Simulation summary

According to r2SCAN+rVV10, the reaction aniline → NHPh* + H* (by N-H scission) on Ge(100)-(2×1):H with one H per dimer atom (simulation cell cross-section 1.28 nm²) (remark: not checked against measurements) has an E(adsorbed products) − E(separated reactants), with the surface annealed of 0.02 eV.

At the r2SCAN+rVV10 level, the reaction Ru(tmm)(CO)3 → C7H5O3Ru* + H* (by C-H scission; Ru(tmm)(CO)3 = tricarbonyl(trimethylenemethane)ruthenium) at a full inhibitor layer of butyl(dimethylamino)dimethylsilane (bound by SiMe2(nBu)(NMe2) → SiC8H20N* + ½ H2; 1.9 per nm²) on clean ruthenium (0001) surface (simulation cell cross-section 1.57 nm²) (remark: not checked against measurements; no path to this product was searched; the inhibitors move aside, over an unknown barrier) shows a reaction energy with the products still adsorbed, referenced to the separated reactants of -3.49 eV.

According to optB88-vdW//r2SCAN+rVV10, the reaction [C7H15F3NSi]* + MoCl5 → Cl* + [C7H15F3NSi]MoCl4* at a full inhibitor layer of (dimethylamino)dimethyl(3,3,3-trifluoropropyl)silane (bound by SiMe2(C2H4CF3)(NMe2) → SiC7H15NF3* + ½ H2; 2.0 per nm²) on bare Mo(110) (1.54 nm² cell) (remark: not checked against measurements) has a reaction energy with the products still adsorbed, referenced to the separated reactants of -4.07 eV.

According to rev-vdW-DF2//r2SCAN+rVV10, the reaction MoCl5 → MoCl4* + Cl* at a full inhibitor layer of benzoic acid (bound by PhCOOH + OH* → C7H5O2* + H2O; 4.5 per nm²), less one molecule per cell, on a-Al2O3 with a surface OH coverage of 7.2 per nm² (simulation cell cross-section 1.11 nm²) (remark: not checked against measurements; a product has no bond to the surface, and might desorb; a surface atom is drawn up, over an unknown barrier; one patch of a glass that a learned potential made; the slab has a lower form) has a reaction energy with the products still adsorbed, referenced to the separated reactants of -0.94 eV.

According to r2SCAN+rVV10, the reaction O-H* + HfCpCl3 → O-Hf(C5H5)Cl2* + HCl (HfCpCl3 = trichloro(cyclopentadienyl)hafnium) on disordered RuO2 layer on Ru(0001), with 3.8 OH per nm² (a model of ruthenium's native oxide) (simulation cell cross-section 1.57 nm²) (remark: not checked against measurements; a structure isn't fully relaxed; one patch of a glass that a learned potential made; other bonds change too) has a reaction energy with the products still adsorbed, referenced to the separated reactants of -0.69 eV and a by-product desorption energy of 0.04 eV.

According to rev-vdW-DF2//r2SCAN+rVV10, the reaction O-H* + HfCl4 → O-HfCl3* + HCl at a full inhibitor layer of 3-hexyne (bound by hexyne + H* → C6H11*; 2.8 per nm²) on Cu2O(100) slab with 5.6 bridge-bonded OH per nm² (native Cu oxide model) (simulation cell cross-section 1.43 nm²) (remark: not checked against measurements) has a reaction energy to the fully separated products, referenced to the separated reactants of -0.40 eV.

According to optB88-vdW//r2SCAN+rVV10, the reaction Ru(tmm)(CO)3 → Ru(tmm)(CO)2* + CO* (Ru(tmm)(CO)3 = tricarbonyl(trimethylenemethane)ruthenium) on bare Cu(110) (1.08 nm² cell) (remark: not checked against measurements) has an E(adsorbed products) − E(separated reactants), with the surface annealed of -1.38 eV.

According to HSE06-D3(BJ)//r2SCAN+rVV10, the reaction O-H* + MoOCl4 → O-MoCl4(OH)* on rutile SnO2(110) with 4.7 nm⁻² terminal OH and 4.7 nm⁻² bridging OH (simulation cell cross-section 1.29 nm²) (remark: not checked against measurements; other bonds change too; sensitive to the slab's thickness) has a reaction energy with the products still adsorbed, referenced to the separated reactants of -0.54 eV.

At the RPBE//r2SCAN+rVV10 level, the reaction HfCp(OMe)3 → C8H13HfO3* + H* (by C-H scission, on the surface's metal atoms; HfCp(OMe)3 = (cyclopentadienyl)trimethoxohafnium) on bare cubic TaN(100), distorted (1.54 nm² cell) (remark: not checked against measurements; a structure isn't fully relaxed; its electronic state is in doubt; the ideal slab's distortion is peculiar to this cell) shows a reaction energy with the products still adsorbed, referenced to the separated reactants of -1.07 eV.

According to HSE06-D3(BJ)//r2SCAN+rVV10, the reaction N-H* + HfCl4 → N-HfCl3* + HCl at a full inhibitor layer of (3-aminopropyl)triethoxysilane (bound by APTES → SiC9H22NO3* + H*; 1.7 per nm²) on amorphous Si3N4 with 4.3 NH2 and 4.3 NH per nm² (1.16 nm² cell) (remark: not checked against measurements; its edge-sharing tetrahedra may be unusually reactive; one patch of a glass that a learned potential made; other bonds change too; the reference layer relaxed to a lower form; the slab has a lower form) has a reaction energy with the products still adsorbed, referenced to the separated reactants of -1.21 eV and a reaction energy to the fully separated products, referenced to the separated reactants of -0.36 eV.

At the r2SCAN+rVV10 level, the reaction Si-H* + Hf(MeCp)2Me(OMe) → Si-OMe* + HfH(MeCp)2Me (Hf(MeCp)2Me(OMe) = methoxo(methyl)bis(methylcyclopentadienyl)hafnium) on 4H-SiC(0001) surface with each outermost Si atom capped by a single H (simulation cell cross-section 0.98 nm²) (remark: not checked against measurements; on the hexagonally stacked one of this polytype's two terraces) shows a reaction energy with the products still adsorbed, referenced to the separated reactants of -0.15 eV, a reaction energy to the fully separated products, referenced to the separated reactants of 0.49 eV and a by-product desorption energy of 0.64 eV.

At the r2SCAN+rVV10 level, the reaction Ru(dmbd)(CO)2* + H2 → Ru(dmbd)(CO)2(H2) (which leaves the surface) on amorphous MoO3 with 4.1 OH per nm² (a model of molybdenum's native oxide), carrying the product of Ru(dmbd)(CO)3 → Ru(dmbd)(CO)2* + CO (simulation cell cross-section 1.46 nm²) (remark: not checked against measurements; a structure isn't fully relaxed; its electronic state is in doubt; one patch of a glass that a learned potential made; the precursor's own reaction is doubtful) shows a reaction energy with the products still adsorbed, referenced to the separated reactants of 0.18 eV and a by-product desorption energy of 1.11 eV.